{"formula": "NiAl", "sg": "Pm-3m", "case": "Pd migration by the vacancy mechanism, on Al's site, paired with a vacancy of Al", "xc": "DFT (r2SCAN)", "remark": "not checked against measurements", "solute–vacancy binding energy (positive = attractive) [eV]": 0.27}